gaseous NbF5(NMe3), name: pentafluoro(trimethylamine)niobium by binary-encounter-Bethe (BEB) theory on Hartree-Fock orbitals with an ωB97M-V threshold (remark: not checked against measurements) => total electron-impact ionization cross section at 12 eV 0.0714 Å², total electron-impact ionization cross section at 15 eV 0.353 Å², total electron-impact ionization cross section at 20 eV 2.43 Å², total electron-impact ionization cross section at 30 eV 7.94 Å², total electron-impact ionization cross section at 50 eV 13.7 Å², total electron-impact ionization cross section at 70 eV 16.0 Å²
gaseous SiCl3(OSiMe3), name: trichloro(trimethylsiloxy)silane by binary-encounter-Bethe (BEB) theory on G0W0 levels//ωB97X-D3(BJ) (remark: not checked against measurements) => total electron-impact ionization cross section at 12 eV 0.200 Å², total electron-impact ionization cross section at 15 eV 2.66 Å², total electron-impact ionization cross section at 20 eV 9.05 Å², total electron-impact ionization cross section at 30 eV 17.9 Å², total electron-impact ionization cross section at 50 eV 25.1 Å², total electron-impact ionization cross section at 70 eV 26.4 Å²
gaseous TaCl3(OiPr)2, name: trichlorodiisopropoxotantalum by binary-encounter-Bethe (BEB) theory on G0W0 levels//ωB97X-D3(BJ) (remark: not checked against measurements) => total electron-impact ionization cross section at 12 eV 0.704 Å², total electron-impact ionization cross section at 15 eV 4.38 Å², total electron-impact ionization cross section at 20 eV 12.4 Å², total electron-impact ionization cross section at 30 eV 23.9 Å², total electron-impact ionization cross section at 50 eV 33.2 Å², total electron-impact ionization cross section at 70 eV 35.2 Å²
gaseous IrF2(OH), name: difluoro(hydroxo)iridium by binary-encounter-Bethe (BEB) theory on G0W0 levels//ωB97X-D3(BJ) (remark: not checked against measurements) => total electron-impact ionization cross section at 12 eV 0.271 Å², total electron-impact ionization cross section at 15 eV 1.02 Å², total electron-impact ionization cross section at 20 eV 2.95 Å², total electron-impact ionization cross section at 30 eV 6.01 Å², total electron-impact ionization cross section at 50 eV 8.90 Å², total electron-impact ionization cross section at 70 eV 9.91 Å²